Simulation summary

Formula & Symmetry & System & Theory & Remark & net magnetization [Bohr magnetons per atom] \\
\hline
cubic NiO & - & -1.2% biaxial strain in the (001) plane & LDA (VWN) & not the ground state; doubtful & 0.00 \\
ordered FeSe$_{0.5}$Te$_{0.5}$ & P-3m1 & - & SCAN & - & 1.35 \\
V$_2$LiO$_4$ & Fd-3m & started as Fd-3m & DFT (PBEsol) & - & 0.39 \\
Ti2Ta2Ru5Ni & P4mm & - & DFT (r2SCAN) & - & 0.11 \\
MnNaH$_3$ & Pm-3m & - & PW91 & not the ground state & 0.00 \\
Bi$_7$Pd$_{14}$Co$_6$ & R-3 & - & DFT (PBE) & - & 0.42 \\
NdSe & Fm-3m & on the lattice of NdTe & DFT (r2SCAN) & - & 1.96 \\
Fe$_6$ZrGe$_6$ & P6/mmm & - & DFT (LDA) & - & 0.78 \\
Mn2Bi2Pb4O13 & Imm2 & - & DFT (r2SCAN) & - & 0.29 \\
CrTiO$_4$ & Pmn2$_1$ & - & hybrid DFT (HSE06) & - & 0.33 \\
Mn$_2$CaPAs & I4mm & - & DFT (LDA) & - & 0.57 \\
HfNbTi2O8 & C222 & - & TPSS & - & 0.06 \\
SnNi$_3$K$_2$F$_{12}$ & R-3m & - & DFT (r2SCAN) & - & 0.11 \\
SnCoCuAg & F-43m & - & DFT (LDA) & - & 0.10 \\
CrTaN$_2$ & Imm2 & - & DFT (r2SCAN) & - & 0.25 \\
AuNiMn$_2$Sb$_2$ & R3m & - & WC & - & 1.47 \\